Computed values

According to HSE06+D3(BJ), triclinic AuPSe4 (P-1) has an effective mass of electrons of 0.54 mₑ.

At the hybrid DFT (HSE06) level, orthorhombic SnWO5 (Amm2) (remark: doubtful) shows an effective mass of electrons of 0.30 mₑ.

According to MS0, KAuBr2 (P63/mmc) has an effective mass of electrons of 0.61 mₑ.

According to r2SCAN+SOC, trigonal Sr3Li2Mg2P4 (P-3m1) has an effective mass of electrons of 0.43 mₑ.

According to DFT (r2SCAN), tetragonal Ba2SrHf2O7 (I4/mmm) has an effective mass of electrons of 0.80 mₑ.

At the EV93 level, trigonal Ca2OsO6 (P-3) shows an effective mass of electrons of 1.23 mₑ.

At the DFT (r2SCAN) level, trigonal B3P2N (P3m1) shows an effective mass of electrons of 0.50 mₑ.

At the HSE06+D3(BJ) level, trigonal Sn3GeS2Se6 (P3m1) shows an effective mass of electrons of 0.47 mₑ.

According to DFT (r2SCAN), rhombohedral Ca2CdWO6 (R3) has an effective mass of electrons of 1.29 mₑ.

According to optB88-vdW, Sr4CdPbP2As2 (Pm) (remark: doubtful) has an effective mass of electrons of 0.25 mₑ.

According to DFT (PBEsol), orthorhombic MgCaZn3O5 (Imm2) has an effective mass of electrons of 0.26 mₑ.

At the revTPSS level, rhombohedral ZnHfN2 (R-3m) shows an effective mass of electrons of 0.55 mₑ.